DFT results

Compound; Space group; Case; Method; Remark; Defect formation energy [eV]
chalcopyrite magnesium silicon arsenide; I-42d; neutral H_{i}, 32-atom cell, from the pure elements; DFT (PBE); -; 1.70
OsTiP; P31m; neutral V_{P} (next to 6 Os and 3 Ti), 27-atom cell, from the pure elements; SCAN; doubtful: it includes the strain energy of another functional's geometry; 1.47